DFT results

FePt4Ni3 (I4/mmm), (100) surface, 5.7 Å film | PBEsol | total magnetic moment per atom: 0.80 μB per atom
ZnCuCr₄Se₈ (F4̄3m, #216) | r2SCAN | total magnetic moment per atom: 0.80 μB per atom
Fe6BGe2 (P-62m) | HSE06 | total magnetic moment per atom: 1.62 μB per atom
MoNi₈(100) surface (I4/mmm, #139), 7.4 Å slab | HISS | total magnetic moment per atom: 0.71 μB per atom
FeAu3Al2 (P4/mmm) | r2SCAN | total magnetic moment per atom: 0.51 μB per atom
AuCrTe2 (R-3m), (11-20) surface, 3.9 Å film | HSE06 | total magnetic moment per atom: 0.75 μB per atom
ZrNb₄Mn₅(110) surface (P4/mmm, #123), 4.3 Å slab | r2SCAN | total magnetic moment per atom: 0.92 μB per atom
Fe₂Ru₃CoAl₆ (Amm2, #38) | r²SCAN+rVV10 | total magnetic moment per atom: 0.30 μB per atom